Q: What does ωB97M-V//ωB97X-D3(BJ) give for gaseous AlH(OMe)2 (name: hydridodimethoxoaluminium) (remark: not checked against measurements)?
A: The vertical IE is 10.35 eV and the IE_ad is 9.72 eV.